First-principles data

TiSiO4 [F-43m]
functional: HSE06 hybrid DFT
calculated widest gap near the Fermi level: 5.825 eV
calculated gap between filled and empty levels: 5.825 eV

Al2BAs3 [Imm2], (010) surface, 11.4 Å film
functional: HSE12
ionization potential: 5.2 eV

In2 S1 Te2 [Cm], neutral S(Te), 35-atom cell, μi = μi(pure element)
functional: DFT (PBEsol)
defect formation energy: -0.4 eV

Hf2 Mo1 Si4 Ti3 [Pm]
functional: mBEEF
density of states within about 0.4 eV of the Fermi level: 0.491 states/eV per atom
energy of mixing from Hf5MoSi4 and Ti5MoSi4 in the P4/m structure: 32.32 meV/atom

V2CS2 [R-3m], As substituting for S, 1 in 14
functional: HSE06+D3(BJ)
remark: doubtful: it includes the strain energy of another functional's geometry
substitution energy: 1.2 eV

As2 Bi2 O4 Se3 [Amm2]
functional: r2SCAN meta-GGA
volume: 19 Å³ per atom

Ag1 Cu1 In2 S8 Sn2 [Imm2], neutral V(S) (next to 1 Cu, 2 In and 1 Sn), periodic cell with 28 atoms
functional: DFT (PBEsol)
mean outward shift of the defect site's first shell of neighbours: 0.243 Å
largest shift of a host atom: 0.798 Å

In3 Sr1 Zn1 [Fmm2]
functional: DFT (PBEsol)
density of states within about 0.4 eV of the Fermi level: 0.303 states/eV per atom
shear modulus (Hill average): 25.49 GPa
Young's modulus (Hill average): 64.83 GPa
Poisson's ratio (Hill average): 0.272
longitudinal speed of sound in a polycrystal: 3.524 km/s
transverse speed of sound in a polycrystal: 1.973 km/s

cubic NaO3Cl, Li(Na), substituted fraction x = 1/8
functional: r²SCAN+D4
calculated widest gap near the Fermi level: 6.175 eV
calculated gap between filled and empty levels: 6.175 eV

Mo5 Nb6 Rh1 [Immm]
functional: HSE12
calculated band gap: 0.0 eV

Au1 Ga1 Ni2 [P4/mmm]
functional: HSE06 hybrid DFT
remark: doubtful: the average over energy may be far from the value at the Fermi level itself, and can even change the other way
density of states within about 0.4 eV of the Fermi level: 0.290 states/eV per atom

As1 In4 N1 P2(010) slab [Cm], 10.1 Å thick film
functional: DFT (PBEsol)
ionization potential: 5.1 eV

Ca2 Li3 Sc3 [Amm2]
functional: DFT (PBEsol)
density: 1.938 g/cm³
mean distance to the nearest neighbour: 3.064 Å
lattice constant a: 5.157 Å
lattice constant b: 10.38 Å
lattice constant c: 7.549 Å
mean distance from Ca to its 8 nearest neighbours: 3.234 Å

Ag4 La5 Y1(110) slab [P4/mmm], 5.3 Å thick film
functional: PET-MAD-S 1.6 (machine-learned potential)
surface energy: 0.8 J/m²

hcp metallic silver, Cu(Ag), substituted fraction x = 1/36
functional: rev-vdW-DF2
remark: doubtful: it includes the strain energy of another functional's geometry
substitution energy: 0.4 eV

Cd2 Mg1 Y2 Zn2 [C2/m]
functional: DFT (PBEsol)
density of states within about 0.4 eV of the Fermi level: 0.593 states/eV per atom
shear modulus (Hill average): 29.27 GPa
Young's modulus (Hill average): 76.53 GPa
highest zone-centre vibration of the computed cell: 274.3 cm⁻¹
energy of mixing from MgY2Zn4 and MgY2Cd4 in the C2/m structure: -2.381 meV/atom
Poisson's ratio (Hill average): 0.307